Calculated properties

| crystal | case | method | remark | result |
|---|---|---|---|---|
| sapphire (alumina) | molybdenum atom occupying an aluminum lattice site (Mo_Al), charge 0, spin 3/2, about C3 symmetry, nucleus: O with 3 Al at 1.84 to 2.02 Å and 1 Mo at 2.08 Å, 2.08 Å from the atom with the most spin, mean of 3 alike | PBEsol on HSE06 geometries | - | ¹⁷O A_iso -0.35 MHz; ¹⁷O anisotropic HFCC A_aniso (A∥ = A_iso + 2A_aniso) 1.58 MHz; ¹⁷O quadrupolar coupling constant CQ 2.28 MHz; net unpaired spin inside the atomic Voronoi polyhedron 0.077 electrons |
| amorphous multicomponent oxide with In, Ga and Zn cations in a mole ratio of 3:1:1 | mean spectrum of 8 random O atoms, defect-free, quenched sample 6, 1 eV broadening, energy scale calibrated to ZnO's measured peak | LAK with a full core hole on r²SCAN geometries | such values missed their lab check; a learned potential made the glass | O K-edge absorption onset at a cross section of 0.25 Mb 531.80 eV; O K-edge XAS intensity-weighted average energy (IWAE, 528–548 eV) 538.39 eV; 1st peak energy in O K-XANES (of 2 peaks) 533.8 eV; E_peak (O K-edge XAS, 2nd of 2 peaks) 538.2 eV |
| amorphous In-Ga-Zn oxide (In:Ga:Zn = 1:3:2) | O atom (bonded to 2 In and 2 Ga at 1.86 to 2.38 Å), defect-free, quenched sample 8 | DFT (r2SCAN) | such values missed their lab check; a learned potential made the glass | nuclear quadrupole coupling constant C_Q of ¹⁷O 3.73 MHz; electric field gradient asymmetry parameter 0.53 |
| the reaction HfCpNCl* → HfNCl* + (Cp)* on Hf/N-terminated HfN(100) | - | rev-vdW-DF2 | this method missed its lab check; the saddle has no imaginary mode on a rigid slab; close to its periodic image, so may depend on the cell's size; the barrier may be too low, as DFT didn't follow the whole path; DFT didn't follow the whole path | reaction barrier measured from the adsorbed reactant 1.47 eV |